DFT results

1. Sr<sub>4</sub>Pt<sub>3</sub>Ag (space group Pmm2, No. 25): r²SCAN Pt–Ag nearest-neighbor distance 2.78 Å, minimum Pt–Pt interatomic distance 2.84 Å, Sr–Pt nearest-neighbor distance 3.10 Å